Within HSE06, nitrogen substituting for oxygen in monoclinic HfO2 (on the O site with 3 Hf neighbours at a mean 2.08 Å, net spin 1 μB at charge 0 and 0 μB at charge -1, in a metastable form at charge -1) (remark: one charge is never the lowest (negative U); such values missed their lab check) is found to have an emission FWHM at 0 K for electron capture in charge state 0 of 0.53 eV.